DFT results

* FeTa4P (P4/mcc): optB86b-vdW density of states within about 0.4 eV of the Fermi level 0.844 states/eV per atom
* Cu3KRbCsAsP (R3m), 1 + 1 superlattice: hybrid DFT (HSE06) density 4.082 g/cm³, mean distance to the nearest neighbour 2.760 Å, lattice constant a 6.188 Å, lattice constant c 20.39 Å, mean distance from Rb to its 14 nearest neighbours 3.658 Å, mean distance from Cs to its 14 nearest neighbours 3.679 Å
* Bi2Zn2CaBaH2 (Pm), 2 + 2 superlattice: PET-OMAD-S+D3(BJ) (machine-learned potential) formation energy -0.5 eV per atom
* FeMoTa2 (P4/mmm): TM calculated band gap 0.0 eV